First-principles data

An O atom (neighbours Ga at 1.80 Å (which has 4 O), Ga at 1.90 Å (4 O), Zn at 2.01 Å (5 O); 3.42 Å from the defect) at an O vacancy holding two H (charge 0; as two H on metals; the missing O was bonded to 4 In; nearest metals In at 2.1 Å, In at 2.3 Å, In at 2.3 Å, In at 2.5 Å and Zn at 3.5 Å) in low-density amorphous InGaZnO4 (5.53 g/cm³) was studied in LAK ΔSCF on r2SCAN geometries (remark: not checked against measurements; a learned potential made the glass; the structure isn't a minimum in HSE06), where its O 1s core-level binding energy shift relative to the O average in the defect-free film equals -0.05 eV.